G0W0 with spin-orbit coupling run on α-As₂Te₃ (C2/m) finished: theoretical band gap = 0.61 eV; vs measured: band gap = 1.0 eV (298 K)
HSE06 run on BaSc₂F₈ (C2) finished: theoretical band gap = 8.87 eV
HSE06 run on Cu₂HgGeSe₃S (Cm) finished: theoretical band gap = 0.65 eV
HSE06 run on SnGeO₄ (P2/c) finished: theoretical band gap = 3.53 eV
r2SCAN run on CuMn₅S₈ (F-43m) finished: theoretical band gap = 0.00 eV
r2SCAN+rVV10 run on Ba₂ZnAs₂ (Ibam) finished: theoretical band gap = 0.88 eV
HSE06 run on PdPS (Pbcn) finished: theoretical band gap = 1.81 eV; vs measured: band gap = 1.4 eV (single crystal, 300 to 450 K, thermal gap, twice the activation energy, resistivity vs temperature)
HSE06 run on K₂TeS₄ (C2/m) finished: theoretical band gap = 2.41 eV
r2SCAN run on Ca₃LaCr₂Ti₂O₁₂ (P1) finished: theoretical band gap = 0.00 eV
r2SCAN run on cubic double perovskite Rb₂NaBiF₆ finished: theoretical band gap = 5.53 eV
HSE06 run on Li₂SiO₃ (Cmc2₁) finished: theoretical band gap = 7.16 eV
r2SCAN run on RbMo3Se3 (P63/m) finished: theoretical band gap = 0.00 eV
r2SCAN run on Sc2InN (P63/mmc) finished: theoretical band gap = 0.00 eV
HSE06 run on Mg₄TeSe₃ (R-3m) finished: theoretical band gap = 1.15 eV
HSE06 run on Al₂CS (R-3m) finished: theoretical band gap = 3.36 eV
r2SCAN run on Ca₂ZnGa₃ (Cm) finished: theoretical band gap = 0.00 eV
HSE06 run on Cs₃Ca₂I₂Br₅ (I4/mmm) finished: theoretical band gap = 5.24 eV
HSE06 run on Zn3MoN4 (Pmn21) finished: theoretical band gap = 3.29 eV
GW (G0W0@HSE06) run on Cs₂AgAlF₆ (Fm-3m) finished: theoretical band gap = 8.05 eV
HSE06 run on RbCaBr₃ (Pnma) finished: theoretical band gap = 5.57 eV
HSE06 run on Bi₈S₃ (R-3m) finished: theoretical band gap = 0.00 eV
r2SCAN run on AgTiF6 (P-1) finished: theoretical band gap = 1.05 eV
r2SCAN run on Eu₂CoRu₃Ge₄ (P-4m2) finished: theoretical band gap = 0.00 eV
r2SCAN run on YFeCo₃B (P6/mmm) finished: theoretical band gap = 0.00 eV